{"compound": "VFe₄Ga₃ intermetallic", "space_group": "I4/mmm, #139", "system": "zinc substituting for gallium (site 2 of 2), 1 out of 15", "method": "r²SCAN", "remark": "doubtful", "N(E) within ~0.4 eV of EF [states/eV per atom]": 0.799, "spin polarisation in the vicinity of the Fermi level [%]": -44.75, "net μ_spin per cell [μ_B]": 33.17, "largest on-site spin moment [μ_B]": 2.123}
{"compound": "Pb₈S₅Se₃", "space_group": "Pm, #6", "system": "arsenic substituting for sulfur (site 2 of 5), 1 out of 10", "method": "GGA-PBEsol", "remark": "doubtful", "substitution energy [eV]": 1.58}